First-principles data

Rh2Sc4Zn (No. 166) | r²SCAN | interband ε2 (0.5 eV) 48 | interband ε2 (0.75 eV) 35 | interband ε2 (1 eV) 25 | interband ε2 (1.25 eV) 24 | interband ε2 (1.5 eV) 20 | interband ε2 (2 eV) 12
GaRu4Zr3 (No. 166) | r²SCAN | bulk modulus 200 GPa
MnRhSi2Y (No. 119) | r²SCAN | field gradient Vzz (Y) -1.90 ×10²¹ V/m² | field gradient's asymmetry (Y) 0.36 | field gradient Vzz (Mn) -0.70 ×10²¹ V/m² | field gradient's asymmetry (Mn) 0.40 | quadrupole coupling size (Mn) 5.62 MHz | highest NQR line (Mn) 1.64 MHz
Al2Ca (No. 74) | r²SCAN | interband ε2 (0.5 eV) 28 | interband ε2 (0.75 eV) 33 | interband ε2 (1 eV) 26 | interband ε2 (1.25 eV) 27 | interband ε2 (1.5 eV) 24 | interband ε2 (2 eV) 31
FeO6Sr2V (No. 123) | r2SCAN+U | states at the Fermi level 0.10 per eV per atom
B4CrTm (No. 55) | r²SCAN | net moment without 4f moments 0.00 μB per formula unit
GaPt4Sn3Y2 (No. 115) | r²SCAN | nearest neighbours (Pt–Sn) 2.56 Å | nearest neighbours (Pt–Ga) 2.60 Å | nearest neighbours (Y–Pt) 3.35 Å
Br6K2Pb (No. 14) | r2SCAN+rVV10 | field gradient Vzz (K) -0.44 ×10²¹ V/m² | field gradient's asymmetry (K) 0.97 | quadrupole coupling size (K) 0.649 MHz | highest NQR line (K) 0.372 MHz | field gradient Vzz (Pb) -2.72 ×10²¹ V/m² | field gradient's asymmetry (Pb) 0.45
NaO7P2Rh (No. 4) | r2SCAN shifted to the HSE06 gap | refractive index at 589 nm (at 50° from c) 1.77 | refractive index at 589 nm (along b) 1.84 | refractive index at 589 nm (at 33° from a) 1.86
Cu8Y3Zn (No. 160) | r²SCAN | width of hyperbolic range 0.00 eV | mean interband ε2 from 800 to 2500 nm 48
CoMn(PO4)2 (P1) | r2SCAN+U | hole mass (at 16° from the normal to the ac plane) 1.6 m_e | hole mass (at 17° from [10−1]) 4.7 m_e | hole mass (at 7° from [101]) 21 m_e
La2MgIn8 (P4/mmm) | r²SCAN | states at the Fermi level per eV per atom of its element (La 5d) 0.52 | states at the Fermi level per eV per atom of its element (La 4f) 0.12 | states at the Fermi level per eV per atom of its element (In 5s) 0.081 | states at the Fermi level per eV per atom of its element (In 5p) 0.31